{"compound": "CGe2Si2", "space_group": "Imm2", "method": "PET-OMAD-S (machine-learned potential)", "formation energy [eV per atom]": 0.3}
{"compound": "In3Ge2Bi2", "space_group": "C2/m", "method": "OFR2", "formation energy [eV per atom]": 0.1}
{"compound": "Cr3Si-type V3Pt", "system": "-1.5% axial strain in the [110] direction", "method": "HSE06", "computed bandgap [eV]": 0.0, "measured": "unstrained V3Pt (A15, Pm-3n): band gap = 0 eV (a metal, no gap)"}
{"compound": "ilmenite-type zinc metatitanate", "space_group": "R-3", "system": "(0001) in-plane biaxial strain of +1.2%", "method": "r2SCAN+D3(BJ)-ATM", "atomic volume [A^3/atom]": 10}